PET-OMat-S (machine-learned potential) gives Ni4TiGeO8 (space group F-43m) (+2.25% biaxial strain in the (111) plane) an energy relative to the unstrained cell of 9.406 meV/atom and a mean in-plane stress, positive in tension of 6.352 GPa.